{"compound": "amorphous GaZnO_x (Ga/Zn = 5/1)", "system": "Ga atom (neighbours O at 1.85, 1.87, 1.93 and 1.96 Å; nearest metal Ga at 2.85 Å; 2.28 Å from the defect) at an O vacancy holding one H (charge 0; as H on metal; the missing O was bonded to 3 Ga; nearest metals Ga at 1.7 Å, Ga at 2.2 Å, Ga at 2.3 Å, Zn at 3.2 Å and Ga at 3.5 Å)", "method": "DFT-r2SCAN", "remark": "a learned potential made the glass; this form is never the stable one in HSE06", "spin-up minus spin-down s-electron count in the atomic PAW sphere [electrons]": 0.015, "atomic p spin population (PAW sphere) [electrons]": 0.023, "spin-up minus spin-down d occupation in the atom's PAW sphere [electrons]": 0.012}
{"compound": "anatase TiO2 with 2 Hf for Ti in 8 formula units", "system": "one quasi-random cell, stress-free, space group P-1", "method": "DFT-PBEsol", "remark": "not checked against measurements; functionals give different space groups", "softest optical mode frequency at Γ (24 atoms per cell, LO-TO splitting not included) [cm⁻¹]": 24, "highest optical phonon frequency at q = 0 (24-atom cell, no non-analytical correction) [cm⁻¹]": 833}
{"compound": "methylated amorphous SiO2 as a model for SiOCH, with 2.8 Si–CH3 nm⁻² and 1.4 OH nm⁻²", "system": "reaction [C4H6O2]H* + RuO4 → [C4H6O2]ORuO2(OH)* at a full inhibitor layer of butanoic acid (bound by nPrCOOH + OH* → C4H7O2* + H2O; 0.7 per nm²), 1.45 nm² cell", "method": "rev-vdW-DF2//r2SCAN+rVV10", "remark": "not checked against measurements; one patch of a glass that a learned potential made; the slab may have a lower form", "ΔE_TS (vs. separated reactants) [eV]": 0.66, "energy barrier with respect to the adsorbed state [eV]": 0.93, "reaction energy from the separated reactants to the adsorbed products [eV]": -0.74}
{"compound": "substitutional Si on Ti sites at the (113) twin boundary of C54-TiSi2", "system": "one antisite atom per 0.72 nm², with a the shortest axis and c the longest", "method": "DFT-r2SCAN", "remark": "not checked against measurements; the fracture surfaces are metastable", "change in interfacial cohesion per antisite atom from the Rice-Wang thermodynamic model (negative = embrittling), antisite atom staying in the site where the cleavage finds it [eV]": -0.43, "change in the work of separation per area (antisite atom left where the cleavage finds it) [J/m²]": -0.10, "free-surface segregation energy from a substitutional site in bulk TiSi2 (negative if bound) (antisite atom left where the cleavage finds it) [eV]": -2.78}
{"compound": "an adlayer of atomic Ti on Si-terminated TiSi(210) (axes b < c < a)", "system": "0.97 nm² cell", "method": "rev-vdW-DF2", "remark": "not checked against measurements", "ΔE_f per adsorbate at 1.0 nm^-2 vs. Ti(s), mean [eV]": 1.12, "ΔE_f per adsorbate at 16.4 nm^-2 vs. Ti(s), mean [eV]": 0.25}
{"compound": "Si32C16O48H32 model of organosilicate glass (SiCOH) in which one bridge in four is CH2", "system": "reaction Si-O + NH3 → Si-NH2 + H-O of one molecule with one Si-O bond, at one 1.62 Å bond picked for a low transition state, with the attacked Si bonded to 4 O, and the leaving O to 2 Si at an angle of 162° to the bond", "method": "rev-vdW-DF2 on r2SCAN+rVV10 geometries", "remark": "not checked against measurements; the glass is a bond-switching model", "relative energy ΔE of the reactant complex (free gas + empty glass = 0) [eV]": -0.27}
{"compound": "gas-phase reaction Cu(allyl)2 → Cu(allyl) + allyl", "method": "a collision-limit estimate on CCSD(T)//PBE0-D3(BJ)", "remark": "not checked against measurements; a large T1 diagnostic; the program warned about an electronic state", "upper bound on log10(k∞/s⁻¹) at 200 °C": 1.4, "upper bound on log10(k∞/s⁻¹) at 300 °C": 4.4, "upper bound on log10(k∞/s⁻¹) at 400 °C": 6.5}
{"compound": "Zn-substituted wurtzite GaN, 6.25% on cation sites, with 2.08% of N sites vacant to compensate", "system": "stress-free, one quasi-random Ga45Zn3N47 cell, single domain", "method": "DFT-HSE06", "remark": "not checked against measurements", "stiffness tensor element c11 [GPa]": 338, "stiffness tensor element c12 [GPa]": 128, "stiffness tensor element c13 [GPa]": 93, "stiffness tensor element c33 [GPa]": 372, "stiffness tensor element c44 [GPa]": 91}
{"compound": "the aqueous cleavage of the Si-N bond of Si(NH2)3-NHSiH3 (a cluster model of silicon nitride) by NH2O⁻", "system": "3 further explicit waters, etchant at 1 mol/L, associative path", "method": "PBE0-D3(BJ)/SMD//B3LYP-D4", "remark": "this method missed its lab check; in ωB97M-V/SMD it lies below a neighboring minimum, so is no barrier from that side", "Gibbs free energy change from the isolated reactants to transition state 3 (silicon–nitrogen bond scission) at 25 °C [kJ mol⁻¹]": 58.2}
{"compound": "IGZO", "space_group": "P2/m", "system": "Ga-site vacancy (V_Ga), Ga and Zn ordered in rows, charge 0, spin 1/2, about C1 symmetry, nucleus: In with 6 O at 2.15 to 2.22 Å, 3.88 Å from the atom with the most spin", "method": "DFT-HSE06", "remark": "the state is in doubt; the isotropic part lacks core polarization", "smallest-magnitude principal value of the ¹¹⁵In hyperfine tensor [MHz]": -2.87, "intermediate-magnitude principal value of the ¹¹⁵In hyperfine tensor [MHz]": -3.76, "¹¹⁵In HFC tensor principal value of greatest magnitude [MHz]": -3.87}
{"compound": "reaction Mo((CH3)3CN)2Cl2* + Al(CH3)3* → Mo((CH3)3CN)2Cl* + Al(CH3)3Cl* on Mo(110)", "method": "harmonic transition-state theory on RPBE//rev-vdW-DF2", "remark": "only an estimate, as no saddle converged", "log10 of the forward rate constant in s⁻¹ at 200 °C, per site at unit coverages": -2.3, "log10 of the forward rate constant in s⁻¹ at 300 °C, per site at unit coverages": 0.3, "log10 of the forward rate constant in s⁻¹ at 400 °C, per site at unit coverages": 2.2}
{"compound": "amorphous Al2O3 with 7.2 OH per nm²", "system": "bis(tert-butylimido)bis(dimethylamido)molybdenum adsorbed on a full inhibitor layer of butylphosphonic acid (bound by BuPO3H2 + OH* → PC4H10O3* + H2O; 5.4 per nm²), 1.11 nm² cell", "method": "transition-state theory on ωB97M-V//r2SCAN+rVV10", "remark": "not checked against measurements; crowded by its periodic images; one patch of a glass that a learned potential made; the reference layer relaxed to a lower form; the slab has a lower form; with estimated vibrations", "log10 of the molecular desorption rate constant in s⁻¹ at 150 °C": 10.2, "log10 of the molecular desorption rate constant in s⁻¹ at 250 °C": 12.0}
{"compound": "P21/c-phase Hf0.5Zr0.5O2 with an uncompensated oxygen-vacancy concentration of 1.56% of oxygen sites", "system": "clamped to the polar phase's (001) plane at -2% biaxial strain, in its own lowest orientation, one quasi-random Hf16Zr16O63 cell", "method": "r2SCAN+rVV10", "ρ [g/cm3]": 8.233, "effective polar phonon frequency ω_eff [cm⁻¹]": 369}
{"compound": "the gas-phase dissociative electron attachment e⁻ + ZnMe → Zn + CH3⁻", "method": "B2GP-PLYP-D3(BJ)//ωB97X-D3(BJ)", "remark": "not checked against measurements", "thermodynamic threshold energy at 0 K [eV]": 0.66}
{"compound": "BN(C(CH3)(NCH3))(CH3) adsorbed on Ru(10-11)", "method": "RPBE//rev-vdW-DF2", "remark": "the same calculation in rev-vdW-DF2 missed its lab check", "formation energy relative to BH3(g), NH3(g), CH4(g) and H2(g) [eV]": 2.12}
{"compound": "wz-AlN with Y on 8.33% of all cation sites, added plane by plane to adjacent (0001) layers", "system": "stress-free, Al44Y4N48 cell", "method": "r2SCAN+rVV10", "remark": "this method missed its lab check", "ion-clamped dielectric constant perpendicular to c": 4.53, "out-of-plane optical dielectric constant (parallel to c)": 4.60}